Simulation summary

formula	space group	method	computed least direct gap [eV]	computed band gap with spin-orbit coupling [eV]
Sr3SnO	R-3m	HSE06	0.97	0.85
La(SeO3)F	P2_1/c	HSE06	5.46	5.39